Crystal, Symmetry, Case, Functional, Result
GaAlB2N4, Cm, "(010) surface, 5.7 Å film", PBE0@PBE, electron affinity χ 2.2 eV
Pb₃SSeTe(112̄0) surface, P3m1, 8.9 Å film, DFT-r2SCAN, theoretical direct band gap 1.547 eV
ordered Ge₀.₆₂₅Si₀.₃₇₅, P3m1, "Sb atom occupying a Si lattice site (site 3 of 3), 8.33% Sb", GFN1-xTB (tight binding), theoretical occupied-unoccupied gap 0.000 eV
VAsBr, P3m1, -, PBE+D2, net magnetic moment μ 0.3 μ_B/atom